Computed values

Sn2ZrS5Se (#8), 2D sheet, 1 monolayer; TASK; ionization energy: 6.58 eV
Pd9ZrY2 (#123), Pt on the Pd site (PtPd) (site 4 of 4), 1 out of 18; r2SCAN+D3(BJ)-ATM+SOC (remark: doubtful: it includes the strain energy of another functional's geometry); substitution energy: -0.32 eV
(010)-oriented Pt2La3Ge4 surface (#12), 6.5 Å thick film; HSE12s; density of states within about 0.2 eV of the Fermi level: 0.499 states/eV per atom
Cu13Au3 (#38), Ga on the Au site (GaAu) (next to 2 Au and 10 Cu), 1 out of 6; r2SCAN; density of states within about 0.4 eV of the Fermi level: 0.278 states/eV per atom
ordered CdI1.5Br0.5 (#6); MS-PBEl (remark: doubtful: it includes the strain energy of another functional's geometry); formation energy: -0.65 eV per atom
Al2Mo3CrV6 (#107); HSE06; formation energy: -0.09 eV per atom
TbCo2B2 (I4/mmm), (100) surface, 3.5 Å film; LDA+U (remark: not the ground state); magnetic moment: 1.40 μB per atom
HgSe, neutral vacant Se site (VSe) in a sheet, in the mercury-rich limit, using a cell of 32 atoms; PET-OMat-S+D3(BJ) (machine-learned potential); formation energy: 0.87 eV
(010)-oriented CdCu2GeS3Se surface (#8), 7.8 Å thick film; HSE03; theoretical smallest direct gap: 2.164 eV
Mo6W5V (#71), neutral vanadium-on-Mo antisite defect (next to 1 V and 7 W), 24-atom simulation cell; r2SCAN; density of states within about 0.4 eV of the Fermi level: 0.464 states/eV per atom
(010)-oriented HfTlS2F surface (#11), 3.6 Å thick film; HSE06; surface energy: 0.32 J/m²
Cu3AuCa2Ge4 (#115), neutral Au-on-Ge antisite defect (AuGe) (site 1 of 3), 30-atom simulation cell, with respect to the elemental phases; PET-OMat-S (machine-learned potential); formation energy: -0.03 eV
AlGa5NP5 (#6), Cd on the Ga site (CdGa) (site 4 of 5), 1 out of 10; r2SCAN+D3(BJ)-ATM; substitution energy: 1.75 eV
ZrFe4SiGe (Cmmm); PBEsol; magnetic moment: 0.48 μB per atom
(0001)-oriented Pd6Ca2Si surface (#166), 10.1 Å thick film; HISS; work function: 4.35 eV
Pd9TaMg2 (#123), Zn on the Mg site (ZnMg), 1 out of 8; PBEsol; substitution energy: 0.59 eV